Simulation summary

Crystal, Space group, Method, Nearest neighbours (C–H) [Å], Nearest neighbours (C–N) [Å], Nearest neighbours (C–C) [Å], Nearest neighbours (C–S) [Å], Nearest neighbours (C–Br) [Å]
C7H5BrN2S, P-1, r2SCAN+rVV10, 1.08, 1.32, 1.36, 1.70, 1.88